Calculated properties

Q: What does HSE06 give for the (100) surface plane of Au4Ag3Sn2 (space group C2/m, #12) (thickness t = 13.1 Å)?
A: The work function φ is 4.3 eV.

Task: estimate the B3PW91 result for TlCu2InCl6 (space group R-3, #148).
Answer: theoretical largest eigenvalue gap in the neighborhood of the Fermi level 3.071 eV and theoretical HOMO-LUMO gap 3.071 eV